Calculated properties

[HSE06 on r²SCAN geometries] amorphous InGaZnO4 (cooled at 3 K/ps), Ga atom (with a share of the trapped electrons; neighbours O at 1.93, 2.03, 2.03 and 2.07 Å; nearest metal Ga at 2.60 Å; 1.21 Å from the defect) at an O vacancy holding one H (charge -1; as H on metal; the missing O was bonded to 1 In, 1 Ga and 2 Zn; nearest metals Ga at 1.2 Å, Ga at 1.7 Å, Ga at 2.8 Å, Zn at 3.0 Å and In at 3.3 Å) (remark: such values missed their lab check; a learned potential made the glass; it may ionize in a larger cell; metals trap two of the electrons, and in HSE06 such forms are almost never as stable as charge +1; the sign means little, as η is near 1): C_Q(⁷¹Ga) = -13.6 MHz, asymmetry η_Q of the quadrupole coupling tensor = 0.89